First-principles data

formula & space group & case & experiment & theory & remark & result \\
\hline
Ca$_{2}$Ge$_{2}$Se$_{3}$Te$_{3}$ & No. 8 & (010) surface, 7.2 Å slab & - & DFT-PBEsol & - & avg. NN distance r$_{NN}$ 2.654 angstrom; film thickness (nucleus to nucleus) 5.987 angstrom; shortest interatomic distance 2.427 angstrom \\
Te-I & - & (0001) surface, 13.9 Å slab & Te (A8, P3121): work function 4.73 eV (thermionic) & PBEsol+D3(BJ) & - & work function 4.59 eV \\
sillimanite (Al$_{2}$O$_{5}$Si) & - & neutral V$_\text{O}$ (next to 3 Al), vs. pure elements, 32 atoms/cell & - & DFT (LDA) & doubtful: it includes the strain energy of another functional's geometry & formation energy E$_{f}$ 7.45 eV \\
CNNbTa & No. 44 & - & - & DFT-PBEsol & - & density of states within about 0.2 eV of the Fermi energy 0.524 states/eV per atom \\
La2LuYO6 & Pm & neutral O vacancy (next to 1 La, 2 Lu and 1 Y), 30-atom cell, from the pure elements & - & SevenNet-l3i5 (machine-learned potential) & - & formation energy E$_{f}$ 6.58 eV \\
Ga3AlAs3Sb & Cm & (010) surface, 6.1 Å film & - & DFT-PBEsol & - & ionization potential 5.00 eV \\
Cr$_{2}$CuS$_{4}$ & No. 141 & Co$_\text{Cr}$, on 1 of 8 sublattice sites & - & DFT-PBEsol & - & ΔE$_{sub}$ 0.72 eV \\
GeBiTe2 & P2/m & (110) surface, 6.2 Å film & - & PET-MAD-S 1.6 (machine-learned potential) & - & surface energy 0.15 J/m² \\
Pt$_{2}$S$_{2}$SeTe & No. 156 & - & - & PBE+D3(BJ) & - & density of states within about 0.4 eV of the Fermi energy 0.276 states/eV per atom \\
NbSSe & No. 186 & 2D form, number of layers: 1 & - & DFT (LDA) & doubtful & work function 6.06 eV \\
ordered Mg$_{0.5}$Hg$_{0.5}$S & No. 160 & (11$\bar{2}$0) surface, 8.1 Å slab & - & DFT (LDA) & - & surface energy 0.51 J/m² \\
CdHg$_{2}$S$_{4}$Zn & No. 8 & (010) surface, 8.2 Å slab & - & PBE+D4 & - & ionization potential 5.87 eV \\
MoFeAl & I4mm & (100) surface, 5.7 Å film & - & RPBE & doubtful & calculated band gap 0.00 eV \\
CSi & No. 194 & (10$\bar{1}$0) surface, 7.4 Å slab & CSi (phase not stated): work function 3.5 eV (thermionic emission) & DFT-PBE & - & work function 5.99 eV \\
Au$_{2}$Ca$_{2}$Pb & No. 127 & - & - & DFT (LDA) & doubtful & density of states within about 0.2 eV of the Fermi energy 0.389 states/eV per atom \\
AlMn$_{2}$Ta & No. 225 & - & - & DFT (LDA) & doubtful: it includes the strain energy of another functional's geometry & E$_{f}$ -0.30 eV/atom \\
luzonite-type In$_{0.25}$Ga$_{0.75}$As & - & Sn$_\text{Ga}$, on 1 of 12 sublattice sites & - & WC & doubtful: it includes the strain energy of another functional's geometry & ΔE$_{sub}$ 1.05 eV \\
ordered Ge$_{1.5}$Si$_{1.5}$N$_{4}$ & No. 6 & neutral V$_\text{Ge}$ (site 2 of 3), 28-atom host supercell & - & DFT-PBEsol & - & total spin magnetic moment of the cell 4 Bohr magnetons; highest spin magnetic moment among all atomic sites 0.639 Bohr magnetons \\
MoS$_{4}$Se$_{2}$W$_{2}$ & No. 8 & - & - & PBE+D3(BJ) & - & E$_{f}$ -0.85 eV/atom \\
AsBrZn$_{2}$ & No. 160 & (11$\bar{2}$0) surface, 4.1 Å slab & - & PBE+D3 & - & ionization potential 5.70 eV \\
K2PtS2 & Immm & (010) surface, 10.3 Å film & - & DFT-PBE & doubtful: it includes the strain energy of another functional's geometry & surface energy 0.53 J/m² \\
ordered Sc$_{0.5}$Ga$_{0.5}$N & No. 12 & - & - & DFT-PBE & - & E$_{f}$ -0.91 eV/atom \\
Cl$_{6}$Mg$_{2}$Zn & - & S$_\text{Cl}$ (next to 1 Mg and 2 Zn) in a sheet, on 1 of 18 sublattice sites & - & DFT-PBE & doubtful & ionization potential 7.43 eV \\
AuInTe$_{2}$ & No. 156 & Cd$_\text{In}$, on 1 of 9 sublattice sites & - & DFT-PBEsol & - & density of states within about 0.4 eV of the Fermi energy 0.191 states/eV per atom \\
CdSiAs2 & R3m & - & - & DFT-PBEsol & - & volume 24.6 A^3/atom \\
AgAl & No. 187 & (11$\bar{2}$0) surface, 4.4 Å slab & - & revPBE+D3(BJ) & - & work function 4.30 eV \\
MoN$_{2}$Zr & No. 187 & (11$\bar{2}$0) surface, 8.8 Å slab & - & DFT-PBEsol & - & work function 3.84 eV \\
NiPtRu$_{2}$ & No. 156 & (11$\bar{2}$0) surface, 4.0 Å slab & - & DFT (LDA) & - & density of states within about 0.2 eV of the Fermi energy 1.816 states/eV per atom; spin polarization near the Fermi level -8.69 %; highest spin magnetic moment among all atomic sites 0.326 Bohr magnetons \\
SnPbTe2 & R-3m & - & - & DFT-PBEsol & - & unit cell dimension a 4.503 angstrom; unit-cell parameter c 22.05 angstrom \\
BaLa2Cl8 & C2/m & - & - & DFT-PBEsol & - & unit cell dimension a 8.637 angstrom; b-axis length 12.68 angstrom; unit-cell parameter c 5.403 angstrom; density 4.035 g/cm³; avg. NN distance r$_{NN}$ 2.889 angstrom; angle between the a and c axes of the conventional cell 103.6 degrees \\
RuSeTe & No. 31 & (010) surface, 18.5 Å slab & - & DFT-PBE & doubtful: the gap is so narrow that the bands may be crossed or inverted & calculated band gap 0.04 eV \\
alpha-MnTe & No. 194 & (10$\bar{1}$0) surface, 7.3 Å slab & - & DFT-PBE & not the ground state & surface energy 0.39 J/m² \\